* Bi1 In1 S1 (space group Pnma): r2SCAN+rVV10 average Bader volume of Bi 35.3 Å³, average Bader volume of In 21.9 Å³, average Bader volume of S 29.2 Å³
* C8H4ClNO2Te (space group P2_1/c): r2SCAN+rVV10 3p orbital population per Cl atom (occupied states) 5.5, occupied Cl 3p band center relative to the valence band maximum -2.43 eV
* Er2 Hf1 K2 Se6 (space group C2/m): r2SCAN+rVV10 atomic volume 29.0 Å^3/atom
* La3 Ru2 (space group R-3c), ruthenium-99 Mössbauer spectra: DFT (r2SCAN) isomer shift at Ru nuclei with respect to a metallic Ru absorber 0.05 mm/s, quadrupole coupling eQV_zz at the Ru site -0.46 mm/s, principal component of the electric field gradient at the ruthenium site -5.97 ×10²¹ V/m², quadrupole asymmetry parameter for ruthenium 0.00